[optB88-vdW] tetragonal niobium silicide (Nb3Si2) (P4/mbm), (100)-oriented surface, 6.7 Å thick layer: work function Φ = 4.61 eV
[MS-B86bl] intermetallic Sc2PtSn, (110)-oriented film, about 9 Å thick, orientation given in the ordered crystal's axes, with zirconium in place of the outermost scandium: density of electronic states g(E) within roughly 0.2 eV on either side of the Fermi level = 0.883 states/eV per atom
[r²SCAN+rVV10] Cr2Pd2C (R-3m), (10-11) surface, 7.2 Å film: calculated VBM–CBM gap = 0.00 eV
[PBEsol+DMFT] Co2NiAg (P4mm): maximum long-time d-shell magnetic moment in the paramagnetic phase = 1.077 μB, maximum short-time (τ = 0) d-shell moment = 1.698 μB, quasiparticle mass enhancement = 2.856
[HSE06+D3(BJ)] triclinic InGa7Se5S3 (P1): calculated widest gap in the density of states around EF = 1.994 eV, calculated occupied-unoccupied gap = 1.994 eV
[rev-vdW-DF2] orthorhombic vanadium carbide (V4C3) (Cmmm), neutral H in an interstitial position, 28-atom supercell, C-rich conditions (remark: doubtful: it includes the strain energy of another functional's geometry): energy of formation = -0.54 eV
[TM] Sc2Mo2Cr7Co (P21), middle pair (remark: doubtful: it includes the strain energy of another functional's geometry): defect–defect interaction energy (negative if attractive) = -0.150 eV
[HSE06 hybrid DFT] orthorhombic K4Cu2AsSb (Amm2): calculated widest gap in the density of states around EF = 1.718 eV, calculated occupied-unoccupied gap = 1.718 eV
[SCAN] rhombohedral intermetallic Ca2Rh3Pt (R-3m): density of electronic states g(E) within roughly 0.4 eV on either side of the Fermi level = 0.777 states/eV per atom
[r2SCAN meta-GGA] Chevrel-phase LaMo6Se8, substitutional P impurity at the Se site (4-fold site), 1 out of 16: substitution energy E_sub = 1.05 eV
[optB88-vdW] orthorhombic intermetallic TaW5Mo2 (Pbam), neutral W vacancy (site 1 of 3), 32 atoms per supercell: density of electronic states g(E) within roughly 0.4 eV on either side of the Fermi level = 0.573 states/eV per atom
[WC] ordered GaTe0.5S0.5, substitutional Sn impurity at the Ga site (next to 1 Ga and 3 Te) in a sheet, 1 out of 18 (remark: doubtful): work function Φ = 3.84 eV
[PBEsol+DMFT] tetragonal intermetallic Ti2CuAu3 (P4mm): maximum long-time d-shell magnetic moment in the paramagnetic phase = 0.414 μB, maximum short-time (τ = 0) d-shell moment = 1.691 μB, quasiparticle mass enhancement = 1.436
[r²SCAN+rVV10] tetragonal intermetallic Fe4Pt5 (I4/mmm), (110)-oriented surface, 22.7 Å thick layer: net magnetic moment μ = 1.67 μ_B/atom
[MACE-MPA-0 (machine-learned potential)] fluorite-type PtSn2 (Fm-3m), substitutional Be impurity at the Pt site, 1 out of 8: substitution energy E_sub = 2.44 eV
[GGA-PBEsol] tetragonal MgAg2SiS4 (I-42m), (100)-oriented surface, 8.2 Å thick layer: surface energy = 0.88 J/m²
[HISS] monoclinic Zn4Hg4TeSSe6 (Pm): electron effective mass m* = 0.09 m₀
[TASK] monoclinic Sc4SbBi3 (P2/c), (110)-oriented surface, 10.6 Å thick layer: electron affinity χ = 3.83 eV
[GGA-PBEsol] tetragonal U3Si2C2 (I4/mmm), neutral B in an interstitial position, 35 atoms per supercell: density of electronic states g(E) within roughly 0.4 eV on either side of the Fermi level = 1.680 states/eV per atom, electron spin polarization in an energy window around EF = 25.91 %, net magnetic moment of the simulation cell (spin only) = 11.41 μB, largest local magnetic moment (spin contribution) = 1.235 μB
[MACE-MPA-0 (machine-learned potential)] tetragonal Pd4Pt4Si3Ge (I4mm): volume per atom = 15.5 Å³/atom
[rigid-ion Morse (force field)] orthorhombic barium strontium titanium oxide (Ba5SrTiO8) (Immm) (remark: doubtful: the cell and its end members may not have kept one structure): energy of mixing ΔE_mix (reference states: Sr6TiO8 and Ba6TiO8, both in space group Fm-3m) = 7.749 meV per atom
[HSE06 hybrid DFT] L10 VIr (P4/mmm), (101)-oriented surface, 8.7 Å thick layer: density of electronic states g(E) within roughly 0.2 eV on either side of the Fermi level = 0.511 states/eV per atom
[optPBE-vdW] monoclinic HfZrTi2Ni4Si4 (Cm): formation energy per atom = -0.31 eV/atom
[GGA-PBEsol] tetragonal SrLa2S2F4 (I4/mmm), (100)-oriented surface, 8.0 Å thick layer: E_vac − E_VBM = 4.93 eV